1. AgPb [Pm-3m]: r2SCAN density of states within about 0.2 eV of the Fermi energy 0.347 states/eV per atom, average Fermi velocity 11.39 10⁵ m/s
2. rhombohedral InAuSeTe [R3m, No. 160]: rev-vdW-DF2 (remark: doubtful) density of states within about 0.2 eV of the Fermi energy 0.242 states/eV per atom, average Fermi velocity 4.300 10⁵ m/s
3. TiSb2 [I4/mcm]: PBEsol density of states within about 0.2 eV of the Fermi energy 0.328 states/eV per atom
4. tetragonal VTiO4 [I-4m2, No. 119], (100) surface, 5.6-Å-thick slab: PBE density of states within about 0.2 eV of the Fermi energy 0.278 states/eV per atom, spin polarisation in the vicinity of the Fermi level 79.49 %, maximum spin magnetic moment on a single atom 0.799 μB
5. tetragonal Al2NiCo [P4/mmm, No. 123], (110) surface, 5.9-Å-thick slab: LDA density of states within about 0.2 eV of the Fermi energy 0.596 states/eV per atom
6. tetragonal Hf3CN2 [I4/mmm, No. 139]: r2SCAN density of states within about 0.2 eV of the Fermi energy 0.229 states/eV per atom
7. AuSn2 [Pbca], (100) surface, 3.5 Å film: LDA density of states within about 0.2 eV of the Fermi energy 0.479 states/eV per atom
8. CsCl-type SiRu, (110) surface, 8.2-Å-thick slab: r2SCAN density of states within about 0.2 eV of the Fermi energy 0.380 states/eV per atom